Simulation summary

crystal & symmetry & system & theory & calculated band gap [eV] \\
\hline
ThTi2O6 & C2/c & +0.5% uniaxial strain along [010] & PBEsol & 3.24 \\